DFT results

UIrSn2 [Immm]
functional: DFT-PBEsol
density of states within about 0.4 eV of the Fermi level: 1.876 states/eV per atom
spin polarisation near the Fermi level: 76.53 %
largest spin moment on one atom: 2.322 μB